{"formula": "Ba2ZnAs2", "sg": "Cmc21", "xc": "r2SCAN+rVV10", "bulk over shear modulus": 1.73, "longitudinal sound speed [km/s]": 3.51, "transverse sound speed [km/s]": 2.01, "mean sound speed [km/s]": 2.23, "Debye temperature [K]": 210, "minimum lattice thermal conductivity [W/(m K)]": 0.42}
{"formula": "SrPtZn4", "sg": "P-6m2", "xc": "DFT-r2SCAN", "remark": "metallic, and in good metals electrons carry most of the heat", "bulk over shear modulus": 2.92, "longitudinal sound speed [km/s]": 3.79, "transverse sound speed [km/s]": 1.84, "mean sound speed [km/s]": 2.06, "Debye temperature [K]": 233, "minimum lattice thermal conductivity [W/(m K)]": 0.60}